DFT results

At the HSE06 level, GeN8SiSn2Zn4 (space group #6) (remark: doubtful: it includes the strain energy of another functional's geometry) shows an energy of mixing from Zn2SnGeN4 and Zn2SnSiN4 in the Pmn21 structure of 2.638 meV/atom. According to PBEsol, Ge6Ir7Y4 (space group #229) has a density of states within about 0.4 eV of the Fermi level of 0.385 states/eV per atom. According to r²SCAN+rVV10, a neutral missing Rh atom (next to 2 Pt and 10 Rh) in PtRh5 (space group #189) (supercell size: 36 atoms, chemical potential limit: Rh-rich) (remark: doubtful: it includes the strain energy of another functional's geometry) has a formation energy of 1.6 eV. At the v2-sregTM level, GeI2La2 (space group #12) shows a calculated band gap of 0.4 eV.